Relaxed structures from a DFT study of the reaction NiCp(NO)* → Ni(cyclo[CCHCHCHCH])(NO)* + H* on Ni-terminated δ-Ni2Si(100) (axes b < a < c) precovered with 2.9 N(CH3)2 per nm²

They can include metastable forms and reference structures, such as a clean host or a free molecule. Learned potentials proposed many of the starting structures, and made any amorphous part.

A slab (C6H18N3Ni48Si24), relaxed in rev-vdW-DF2 with the first 32 atoms held:
99
Lattice="10.2355 0 0 -0.551 10.2207 0 0 0 25" pbc="T T F"
Ni 0.311 1.679 6
Ni 7.85 4.234 6
Ni 5.154 6.789 6
Ni 2.457 9.344 6
Ni 4.737 0.949 6.646
Ni 2.041 3.504 6.646
Ni 9.58 6.059 6.646
Ni 6.883 8.614 6.646
Si 9.008 0.055 6.872
Si 6.311 2.61 6.872
Si 3.615 5.165 6.872
Si 0.918 7.72 6.872
Si 2.542 1.332 7.232
Si -0.155 3.887 7.232
Si 7.384 6.443 7.232
Si 4.687 8.998 7.232
Ni 8.507 2.226 7.459
Ni 5.81 4.782 7.459
Ni 3.114 7.337 7.459
Ni 0.417 9.892 7.459
Ni 6.777 0.401 8.104
Ni 4.081 2.956 8.104
Ni 1.384 5.511 8.104
Ni 8.923 8.067 8.104
Ni 0.762 2.154 8.508
Ni 8.3 4.709 8.508
Ni 5.604 7.264 8.508
Ni 2.907 9.819 8.508
Ni 9.268 0.329 9.154
Ni 6.571 2.884 9.154
Ni 3.874 5.439 9.154
Ni 1.178 7.994 9.154
Si 9.843 6.329 9.335
Si 5.006 1.215 9.37
Si 2.288 3.779 9.37
Si 7.141 8.91 9.418
Si 8.746 2.444 9.791
Si 6.042 5.024 9.787
Si 3.361 7.586 9.779
Si 0.619 10.14 9.777
Ni 2.779 1.576 9.909
Ni 0.072 4.146 9.948
Ni 7.618 6.697 9.903
Ni 4.927 9.25 9.981
Ni 4.471 3.384 10.514
Ni 1.852 5.978 10.539
Ni 9.318 8.454 10.55
Ni 7.193 0.901 10.572
Ni 0.356 1.777 11.005
Ni 7.898 4.181 11.044
Ni 5.235 6.888 11.018
Ni 2.455 9.367 11.016
Ni 4.676 0.869 11.607
Ni 1.978 3.475 11.624
Ni 9.522 6.009 11.565
Ni 6.929 8.617 11.68
Ni 5.76 4.76 12.148
Si 0.864 7.678 12.103
Ni 0.298 9.909 12.128
Si 2.504 1.307 12.228
Si 6.267 2.554 12.193
Si 3.524 5.055 12.245
Si 7.37 6.399 12.215
Ni 3.093 7.281 12.264
Ni 8.525 2.069 12.394
Si -0.191 3.911 12.366
Si 4.733 8.953 12.391
Ni 6.708 0.415 12.893
Ni 4.062 2.894 12.877
Ni 1.34 5.541 12.87
Si 8.377 10.081 12.919
Ni 8.975 7.88 13.013
N 9.352 3.174 13.91
N 3.957 8.157 13.885
H 7.674 4.465 14.095
H 2.535 9.705 14.123
H 0.773 1.892 14.248
H 5.436 6.657 14.184
N 8.639 9.191 14.545
C 8.398 3.939 14.729
C 4.644 7.177 14.74
C 3.084 8.979 14.733
H 0.439 9.695 14.741
C 0.059 2.501 14.815
H 6.569 8.952 14.789
H 3.917 6.423 15.089
H 2.365 8.326 15.255
H 0.621 3.244 15.411
H 7.845 3.243 15.383
H 8.933 4.678 15.353
C 7.477 8.958 15.405
C -0.389 9.338 15.365
H 9.728 1.852 15.502
H 3.684 9.527 15.483
H 5.078 7.676 15.623
H -0.105 8.367 15.809
H 7.563 7.989 15.93
H 7.388 9.762 16.161
H 9.678 10.055 16.19
